First-principles data

Within DFT (LDA), MgBeSnPbP2As2 (P1, #1) (remark: doubtful: it includes the strain energy of another functional's geometry) is found to have a ΔE_mix vs. P1 MgBeSn2P2As2 and P1 MgBePb2P2As2 of -4.676 meV/atom.